First-principles data

MoIr2 in Pnma, (1 0 0) slab, t_film = 4.8 Å by r2SCAN+SOC → WF 4.94 eV
CaLaSi2, (001) film, about 13 Å thick (on the ordered crystal's own axes) by DFT-r2SCAN → WF 3.68 eV
HfZr5Ru4 in P4/mmm, (1 1 0) slab, t_film = 9.1 Å by r2SCAN+SOC → WF 4.12 eV
CaY3Bi4 in P2/c, (1 1 0) slab, t_film = 11.2 Å by HSEsol → WF 4.56 eV
In6Ga2TeSe7, neutral In vacancy (site 3 of 6) in a sheet, 32-atom cell by MS1 → WF 5.55 eV
SrCaRhGa, (11-20)-cut slab, around 11 Å in thickness, indices relative to the ordered structure's axes by DFT-PBEsol → WF 3.09 eV
Pd3In2Sb, (110)-cut slab, thickness: approx. 12 Å, indexing: ordered cell, substitution: Ga for outermost In by optB88-vdW → WF 4.57 eV
Sc2PtPdGa4, (010)-cut slab, around 8 Å in thickness, indices relative to the ordered structure's axes by DFT-HSE06 (remark: doubtful: this k-mesh is coarse for a metal) → WF 4.37 eV
Ga-III in I4/mmm, (1 1 0) slab, t_film = 6.0 Å by DFT-r2SCAN → WF 4.64 eV [experimental value: Ga (orthorhombic, Cmce): work function 4.2 eV]
Hf4Ru3Ir, (100)-cut slab, approximately 11 Å thick, {110} in cubic notation by mBEEF → WF 4.47 eV
Sc4RuCo in I422, (100) surface, 9.4 Å film by N12 → WF 2.31 eV
Pd2AgCuIn in R3m, (11-20) slab, t_film = 4.3 Å by DFT-HSE06 (remark: doubtful: the k-mesh, or the interpolation on it, may be too coarse) → WF 4.29 eV
Ti2Pt3 in Cmcm, (0 0 1) slab, t_film = 4.6 Å by vdW-DF-cx → WF 4.31 eV
Sr3Al2SnGe in Imm2, (1 0 0) slab, t_film = 8.7 Å by r2SCAN+D3(BJ)-ATM → WF 3.32 eV
NiCu3Al6 in P3m1, (11-20) slab, t_film = 8.2 Å by DFT-r2SCAN → WF 4.74 eV
MgSc2Fe in P4/mmm, (1 1 0) slab, t_film = 6.6 Å by DFT-r2SCAN → WF 3.69 eV